Calculations on a fluorine atom occupying a phosphorus lattice site in c-BP (neutral, F relaxed off the site) with DFT (PBEsol) (remark: from a small supercell, whose images affect the defect strongly) yield a d(F–B) for the nearest B atom among the neighbours of F and of its original site of 1.46 angstrom, a longitudinal spring constant between fluorine and its nearest boron atom among the neighbors of its relaxed and initial positions of 12.5 eV/Å², a distance r(F–B) for the 2nd to 4th nearest of the B atoms adjacent to F or to its site before relaxation of 2.41 angstrom and a stretching constant k(F–B) for the 2nd–4th nearest B among atoms neighboring F or its starting site of -0.2 eV/Å².